Calculated properties

## CaY2NiO5 (space group P2_1/c)
r²SCAN+U results
magnetic moment: 0.00 μB per atom

## Sr3VO5 (space group Pcca)
r²SCAN+U results
remark: the magnetic order is undecided
magnetic moment: 0.00 μB per atom

## MoGa2Si (space group P4/nmm)
r²SCAN results
magnetic moment: 0.00 μB per atom

## BaMo2TcO9 (space group P-3m1)
r²SCAN+U results
magnetic moment: 0.00 μB per atom

## Mg2Zn2SiN4 (space group Pbca)
r²SCAN+rVV10 results
magnetic moment: 0.00 μB per atom

## BaCrMoTe4 (space group P1)
r²SCAN results
remark: the magnetic order is undecided
magnetic moment: 0.41 μB per atom

## WIr12In3B2 (space group P-4m2)
r²SCAN results
magnetic moment: 0.00 μB per atom

## Mg12Co3Ru5 (space group R3)
r²SCAN results
magnetic moment: 0.35 μB per atom

## Ta2MoO7 (space group P1)
r²SCAN+U+rVV10 results
magnetic moment: 0.00 μB per atom

## YBiCo2Se5 (space group Cm)
r²SCAN+rVV10 results
magnetic moment: 0.00 μB per atom

## BiWO4 (space group P2_1)
r²SCAN+U results
remark: the magnetic order is undecided
magnetic moment: 0.17 μB per atom

## LaGaTeO6 (space group Pna21)
r²SCAN results
magnetic moment: 0.00 μB per atom

## LaFe2Ge2 (space group I4/mmm)
r²SCAN results
magnetic moment: 1.09 μB per atom

## ZrCo2Ag (space group P-1)
r²SCAN results
remark: the magnetic order is undecided
magnetic moment: 0.00 μB per atom

## CaMn3Ge (space group Pm)
r²SCAN results
magnetic moment: 0.00 μB per atom

## Ag2Hg2GeO5 (space group P-4)
r²SCAN+rVV10 results
magnetic moment: 0.00 μB per atom